We ran r2SCAN on HSE06 geometries on interstitial Zn in diamond-cubic Ge in Fd-3m (at the measured lattice, charge +1, spin 1/2, about Td symmetry, nucleus: Ge with 4 Ge at 2.44 to 2.45 Å, 4.71 Å from the atom with the most spin, mean of 12 alike) (remark: probably depends on the cell's size; the isotropic part lacks core polarization) and found that its isotropic component of the germanium-73 hyperfine tensor is -3.46 MHz and its ⁷³Ge dipolar hyperfine constant T (A∥ = a_iso + 2T) is -0.41 MHz.
We ran HSE06 on the (C_O + Fe_Ga) complex in monoclinic gallia (minimum-energy configuration at every charge state) (remark: the supercell may bias an open shell's anisotropy; not checked against measurements) and found that its variation in defect formation energy with Fermi level at the top of the valence band, charge state +1, isotropic volume change of -1.5% is 99 meV, its variation in defect formation energy with Fermi level at the top of the valence band, charge state +1, isotropic volume change of +1.5% is -101 meV, its strain-induced shift in formation energy under -2% in-plane biaxial strain on (001), q = +1, EF = E_VBM is 493 meV, its strain-induced shift in formation energy under +2% in-plane biaxial strain on (001), q = +1, EF = E_VBM is -408 meV, its strain-induced shift in formation energy for charge state q = +1 with EF at the valence band maximum, uniaxial stress along [100], ε = -1% is 104 meV and its strain-induced shift in formation energy for charge state q = +1 with EF at the valence band maximum, uniaxial stress along [100], ε = +1% is -100 meV.
We ran HSE06-D3(BJ)//r2SCAN+rVV10 with a CCSD(T) cluster correction on the reaction O-In(NMe2)2* + NH3 → O-In(NH2)(NMe2)* + HNMe2 (co-reactant's ligand exchange; following O-H* + In(NMe2)3 → O-In(NMe2)2* + HNMe2; the grafted In is bonded to one O and one OH of the surface) on α-cristobalite SiO2(101) with 4.9 single silanols per nm² (1.63 nm² cell) (remark: not checked against measurements; the starting surface has a lower form) and found that its pre-reaction adsorption energy (negative = energetically favorable) is -0.84 eV, its reaction energy after byproduct desorption, relative to the separated reactants is 0.75 eV, its E(adsorbed products before desorption) − E(separated reactants) is -0.58 eV and its E_des of the gas-phase product is 1.33 eV.
When brittle cleavage along a (111) sheet of Mn solutes occupying Ir lattice sites in iridium (Ir) in Fm-3m (Γ_Mn = 3.91 nm⁻² (1 per 4 primitive 2D cells), cell charge q = 0, cleaved between atomic planes spaced by 2.22 Å) is calculated with RPBE on rescaled r2SCAN geometries (remark: not checked against measurements), the change in the work of rigid separation from the pure host value, per manganese atom is 0.08 eV, the ideal cleavage strength (rigid separation, estimated at the opening where the r2SCAN stress peaks) is 35.9 GPa and the relative change in peak traction compared with the pure crystal, estimated at the r2SCAN peak opening is -3.8 %.
We ran HISS + one-dimensional multiphonon theory with HSE06 coupling on the Zn_Ti defect in anatase titania in I4_1/amd (μ_tot(q = +1) = 1 μB, μ_tot(q = 0) = 0 μB) (remark: the same atoms are lower as another defect; the host also self-traps holes; such values missed their lab check badly, and real capture can be far faster) and found that its σp (direct multiphonon, 300 K, q = 0) is 1.4e-14 cm².
We ran DD-RSH-CAM on the Bi_Ga defect in ordered Ga0.75Al0.25P in P-43m (atomically ordered alloy) and found that its full width at half maximum of the emission band at room temperature for hole capture at charge 0 is 0.22 eV.
We ran HSE06 on the (N_O + Vac_Al) complex in theta-aluminium oxide (charge -3, spin 1/2, on the Al site with 4 O at a mean 1.77 Å and the O site with 3 Al at a mean 1.83 Å, about Cs symmetry, nucleus: Al with 6 O at 1.84 to 1.97 Å, part of the defect, 3.87 Å from the atom with the most spin) (remark: the isotropic part lacks core polarization) and found that its isotropic component of the aluminum-27 hyperfine interaction is -0.08 MHz and its ²⁷Al dipolar hyperfine coupling b (A∥ = a_iso + 2b) is 0.39 MHz.
We ran DD-r2SCAN on migration of the Cl_O–Vac_O pair in hafnon (hafnium orthosilicate) (path: the lowest for long-range travel, charge +1) (remark: not checked against measurements) and found that its diffusion barrier is 4.54 eV, its ΔVm (> 0 if the migration barrier rises under compression) is -0.4 Å^3, its dE_m/dε for in-plane biaxial strain, (001) plane (ε > 0 in tension) is -32 meV/%, its minimum strain derivative of the migration barrier over orientations, uniaxial stress along [100] (tensile strain positive) is -151 meV/% and its maximum strain derivative of the migration barrier over orientations, uniaxial stress along [100] (tensile strain positive) is 121 meV/%.